Computed values

We ran hybrid DFT (HSE06) on the Si-site vacancy in the interface region of SiO$_2$ on a 4H-SiC(11$\bar{2}$0) substrate (5.3 Å into the 4H-SiC from interface 1, at a site bonded to 4 C) (remark: one site in one model; a metastable level; the defect moves or rebonds away from this site; this method missed its lab check) and found that its ε(+1/0) − E$_{VBM}$, 4H-SiC is 2.04 eV, its +1/0 defect level measured down from the conduction-band bottom of 4H-SiC is 1.09 eV, its (+1/0) charge transition level above the a-SiO$_2$ VBM is 4.43 eV, its separation between the amorphous SiO$_2$ conduction-band edge and the +1/0 trap level, E$_C$ − E$_t$ is 3.04 eV, its ε(0/-1) − E$_{VBM}$, 4H-SiC is 1.97 eV and its 0/-1 defect level measured down from the conduction-band bottom of 4H-SiC is 1.16 eV.